First-principles data

With r2SCAN meta-GGA, we obtain for an O atom (bonded to 3 In at 2.04 to 2.59 Å) in amorphous InGaZnO4 (cooled at 3 K/ps) (defect-free, quenched sample 1) (remark: such values missed their lab check; a learned potential made the glass) an oxygen-17 quadrupolar coupling C_Q of 5.17 MHz and an electric-field-gradient (EFG) asymmetry η of 0.16. Calculations on SnCl4 adsorbed on methylated amorphous SiO2 as a model for SiOCH, with 2.8 Si–CH3 nm⁻² and 1.4 OH nm⁻² (surface cell area 1.45 nm²) with transition-state theory on HSE06-D3(BJ)//r2SCAN+rVV10 (remark: not checked against measurements; one patch of a glass that a learned potential made; the slab may have a lower form) yield an activation energy of non-dissociative desorption at 250 °C (Arrhenius) of 0.55 eV, a log10 of the molecular desorption rate constant in s⁻¹ at 150 °C of 10.2, a log10 of the molecular desorption rate constant in s⁻¹ at 250 °C of 11.5, a log10 of the molecular desorption rate constant in s⁻¹ at 350 °C of 12.3 and a log10 of the molecular desorption rate constant in s⁻¹ at 450 °C of 12.9.